First-principles data

PBEsol ΔSCF on HSE06 geometries gives an O atom (bonded to 2 Si at 1.61 to 1.62 Å with an angle of 159°; 3.5 Å from the defect's centre; 0.2 Å into the Si from the interface) at a Si dangling bond (backed by three O) (charge 0; spin moment 1 μB; 2.6 Å into the amorphous SiO2 from the interface) in a stack of SiO2-covered Si(001) (model #2) (remark: atoms' shifts narrowly missed their lab check; one small model of the interface) an initial-state part of the O 1s shift (relative to the same atom without the defect) of 0.01 eV and a final-state (screening) part of the O 1s shift (relative to the same atom without the defect) of 0.00 eV. LAK with a full core hole on r2SCAN geometries predicts that an O atom (neighbours Ga at 1.86 Å (which has 4 O), Zn at 1.99 Å (4 O), In at 2.17 Å (4 O), Zn at 2.21 Å (5 O); 3.74 Å from the defect) at an O vacancy (charge 0; the missing O was bonded to 2 In and 2 Zn; nearest metals Zn at 1.7 Å, In at 1.8 Å, In at 2.5 Å, Zn at 2.6 Å and Zn at 3.5 Å) in non-crystalline In–Ga–Zn oxide with [In]:[Ga]:[Zn] = 1:1:2 (1 eV smearing, energy calibration from the experimental ZnO peak position) (remark: not checked against measurements; a learned potential made the glass) has a peak cross-section of the O K-edge absorption (the only peak) of 1.18 Mb. rev-vdW-DF2 predicts that the reaction Al(CH3)3Br* → Al(CH3)3* + Br* on Al-terminated γ-TiAl(110) (remark: this method puts whole depositions too far uphill) has a reaction energy (each species adsorbed separately) of -0.28 eV. r²SCAN predicts that a Zn atom (bonded to 4 O; 2.96 Å from the defect) at an O vacancy holding one H (charge +1; as H on metal; the missing O was bonded to 3 Ga; nearest metals Ga at 1.6 Å, Ga at 2.1 Å, Ga at 2.7 Å, Ga at 2.8 Å and In at 3.3 Å) in a-InGaZnO4 (cooling rate 3 K/ps) (remark: such values missed their lab check; a learned potential made the glass; includes a lasting rearrangement of the glass) has a quadrupole coupling C_Q of ⁶⁷Zn of 13.7 MHz and a field-gradient asymmetry η of 0.40. r2SCAN-D4//ωB97X-D3(BJ) gives the appearance of I⁺ from gaseous ReI2 under electron impact (co-products: ReI + 2 e⁻) (remark: not checked against measurements; includes a large, rough spin-orbit shift; a ground state's spin is unsure) a thermochemical threshold energy at 0 K of 13.85 eV. transition-state theory on optB88-vdW//r2SCAN+rVV10 gives the reaction MoCl5 → MoCl4* + Cl* at a full inhibitor layer of thiophene (bound by thiophene → C4H3S* + ½ H2; 3.9 per nm²), less one molecule per cell, on bare TiN(100) slab (1.78 nm² slab cell, gas phase at 10 Pa) (remark: not checked against measurements; its electronic state is in doubt; the product can fall back, so it assumes a further step that takes 1 s; with estimated vibrations) a log10 of the net rate per site in s⁻¹, ignoring competing reactions (250 °C) of 2.1, a log10 of the net rate per site in s⁻¹, ignoring competing reactions (400 °C) of 1.8 and a log10 of the net rate per site in s⁻¹, ignoring competing reactions (550 °C) of 1.6. ωB97M(2)//PBE0-D3(BJ) predicts that the gas-phase reaction Sn(OEt)4 + H2S → Sn(OEt)3(SH) + EtOH (remark: not checked against measurements; the barrier from the reactants' complex may be much higher) has an activation enthalpy at 298 K (one step, from separated reactants) of 4.5 kJ/mol. rev-vdW-DF2 gives CHNH adsorbed on N-terminated ε-TaN(10-11) a shortest bond from adsorbate C to surface Ta of 2.20 Å, a shortest bond from adsorbate N to surface Ta of 2.11 Å, a C-H bond length within the adsorbate of 1.10 Å, a C-N bond length within the adsorbate of 1.42 Å and a N-H bond length within the adsorbate of 1.02 Å.